Simulation summary

Crystal & Symmetry & System & Method & Remark & Result \\
\hline
MgPbSSe & C2/m, no. 12 & - & HSE06 hybrid DFT & - & theoretical band gap E$_{g}$ 1.5 eV \\
Sr$_{2}$Ir$_{4}$InSb$_{3}$ & P$\bar{4}$m2, no. 115 & neutral missing Ir atom (site 3 of 3), supercell of 40 atoms & HSE06 hybrid DFT & - & density of states within about 0.4 eV of the Fermi energy 0.412 states/eV per atom \\
Mg$_{2}$Pt$_{9}$Ag & P4/mmm, no. 123 & Au on the Mg site, 1 out of 8 & HSE06 hybrid DFT & - & density of states within about 0.4 eV of the Fermi energy 0.619 states/eV per atom \\
Mg3ZnO4 & Cm & Au substituting for Mg (site 1 of 3), 1 in 12 & DD-PBE0 & - & theoretical energy separation between the highest filled and lowest empty states 2.485 eV; net spin magnetic moment per cell 1 μ_B; max. atomic spin moment m$_{s}$ 0.450 μ_B \\
Sr$_{4}$As$_{2}$Te & Fd$\bar{3}$m, no. 227 & - & r²SCAN+D4 & - & static dielectric constant ε$_{0}$ 9 \\
Pb5Se2Te3 & I4/mmm & - & HISS & - & theoretical minimum direct band gap 0.962 eV \\
ordered Sn$_{0.5}$Ge$_{0.5}$Se$_{0.5}$Te$_{0.5}$ & Pm, no. 6 & two-dimensional crystal, layer number N = 1 & rev-vdW-DF2 & doubtful & ionization potential 4.1 eV \\
SrRuPF & P4/nmm & (100) surface, 8.0 Å film & r²SCAN+SOC & doubtful: it includes the strain energy of another functional's geometry & surface energy γ 1.3 J/m2 \\
Mn$_{2}$CoAl & F$\bar{4}$3m, no. 216 & Cd on the Mn site (next to 4 Co and 4 Mn), 1 out of 16 & r2SCAN meta-GGA & doubtful: the run may have ended in a false, metastable or unconverged electronic or spin state & ΔE$_{sub}$ 1.3 eV \\
Mn2Pt9Sn & P4/mmm & neutral Sn-on-Mn antisite, 24-atom cell, from the pure elements & DFT (PBEsol) & - & defect formation energy -0.1 eV \\
Cs3RbPt2Bi4 & Amm2 & - & HSE06 hybrid DFT & - & atomic volume 41 Å³/atom \\
(11$\bar{2}$0) BaZn$_{2}$Al surface & R$\bar{3}$m, no. 166 & 4.4-Å-thick slab & GAM & - & electron work function 3.2 eV \\